EuGe2-type CaSi2 (space group P-3m1) / DFT-r2SCAN / magnetization M: 0.00 μB per atom
NpH3CPO5 (space group P-1) / r²SCAN+rVV10 / magnetization M: 0.00 μB per atom